crystal, system, functional, remark, "log10 k_fwd (k_fwd in s⁻¹, adsorbed reactant) at 250 °C"
a-HfO2 (6.7 OH/nm²), "reaction O-H* + Hf(MeCp)2Me(OMe) → O-Hf(MeCp)2(OMe)* + CH4 (Hf(MeCp)2Me(OMe) = methoxo(methyl)bis(methylcyclopentadienyl)hafnium) at a full inhibitor layer of ethanol (bound by EtOH + OH* → C2H5O* + H2O; 5.9 per nm²), 1.19 nm² slab cell, gas phase at 10 Pa", transition-state theory on ωB97M-V//r²SCAN+rVV10, "not checked against measurements; a higher saddle may lie on the way; a surface atom is drawn up, over an unknown barrier; an unconfirmed saddle; one patch of a glass that a learned potential made; with estimated vibrations", -23.5